First-principles data

Ba₂Se₃ (Cmc2₁); DFT-LDA (remark: doubtful: it includes the strain energy of another functional's geometry); E_f -1.77 eV/atom
VCr₈ (I4/mmm); DFT-LDA; DOS near EF (about ±0.2 eV) 0.608 states/eV per atom